Within r²SCAN + SOC, C13H8Br2INO in P-1 is found to have a spin splitting of the valence band of 0.00 meV, a linear spin-splitting coefficient for holes of 0.00 eV Å, a spin-splitting energy ΔE (CB) of 0.00 meV and a spin-splitting coefficient α for conduction electrons of 0.00 eV Å.
Within HSE06 hybrid DFT, CsTcF5 in Pmc2_1 is found to have a calculated E_gap of 4.2 eV.
Within r2SCAN meta-GGA, Nb3Mn2Al3 in Immm is found to have a density of states at the Fermi level of 0.51 per eV per atom.
Within r2SCAN meta-GGA, DyRh2B2C in I4/mmm is found to have a CIE L* of 76, a color coordinate a* of 0.00, a CIE b* of -2 and a chroma (C*ab) of 2.